DFT results

- La3Pd (space group Cmcm), neutral antisite La on the Pd sublattice (La_Pd), supercell size: 24 atoms, chemical potential limit: Pd-rich: PBEsol formation energy 2.66 eV
- InNiGe (1 1 0) (space group F-43m), d_slab = 4.2 Å: HSE06 calculated energy gap 0.00 eV
- Ba2Se3 (0 1 0) (space group P-1), d_slab = 14.7 Å: TASK CBM depth below vacuum 0.98 eV
- BeZn2TeSe2 (space group Cm): PBEsol volume 22.2 Å³/atom
- Sc6PtTe2 (space group P-62m): PET-MAD-S 1.6 (machine-learned potential) heat of formation -0.99 eV per atom
- TiVO4 (1 1 0) (space group Pmma), d_slab = 7.9 Å: vdW-DF2 net magnetic moment μ 0.16 μ_B/atom
- Ti3VGe4Si4 (space group C2), neutral interstitial H atom (H_i), periodic cell with 36 atoms: r²SCAN displacement d_max of the most displaced host atom 0.151 Å
- germanium monosulfide (11-20) (space group R3m), d_slab = 9.4 Å: PET-OMAD-S (machine-learned potential) surface energy 0.45 J m-2